Q: What does r2SCAN+rVV10 give for tetragonal MgHgSn₂P₄ (I-4, tetragonal)?
A: The computed least direct gap is 0.98 eV.

Task: estimate the HSE06 result for rhombohedral InSiS₃ (R-3, rhombohedral).
Answer: computed least direct gap 2.87 eV

In experiments on Ba3GeO5 (tetragonal), the density is 5.79 g/cm³.
Task: estimate the HSE06 result for tetragonal Ba₃GeO₅ (I4/mcm, tetragonal).
Answer: computed least direct gap 4.58 eV, density 6.02 g/cm³ and energy above competing phases 6 meV/atom

Experimentally, MnSiN2 (Pna21) has a density of 4.22 g/cm³ (β-NaFeO2 type, directly measured, not X-ray).
Q: What does HSE06 give for MnSiN2 (Pna21)?
A: The computed least direct gap is 4.35 eV, the density is 4.27 g/cm³ and the energy above competing phases is -139 meV/atom.

Q: What does HSE06 give for LiCuAl2Se4 (I-4)?
A: The computed least direct gap is 3.05 eV and the computed band gap with spin-orbit coupling is 2.99 eV.

Task: estimate the HSE06 result for tetragonal Sm₂Ge₂O₇ (P4₁2₁2, tetragonal) (remark: 4f levels left out).
Answer: computed least direct gap 5.64 eV and computed band gap with spin-orbit coupling 5.62 eV

Q: What does HSE06 give for monoclinic SrLaZnTaO₆ (P2₁, monoclinic)?
A: The computed least direct gap is 5.72 eV, the density is 7.35 g/cm³ and the energy above competing phases is 4 meV/atom.

Q: What does HSE06 give for orthorhombic Cu₃PSeS₃ (Pmn2₁, orthorhombic)?
A: The computed least direct gap is 1.99 eV.

Task: estimate the HSE06+D3 result for tetragonal Hg₂InGa₂AlS₈ (P-4, tetragonal).
Answer: computed least direct gap 2.72 eV, computed band gap with spin-orbit coupling 2.70 eV, density 4.99 g/cm³ and energy above competing phases 27 meV/atom

Task: estimate the HSE06 result for NaCuAl2S4 (Pmn21).
Answer: computed least direct gap 3.15 eV

Q: What does HSE06 give for orthorhombic YAcO₃ (Pnma, orthorhombic)?
A: The computed least direct gap is 6.03 eV, the density is 7.61 g/cm³ and the energy above competing phases is 0 meV/atom.

Q: What does HSE06 give for Al3H4F5 (C2/c)?
A: The computed least direct gap is 3.81 eV, the density is 2.38 g/cm³ and the energy above competing phases is 44 meV/atom.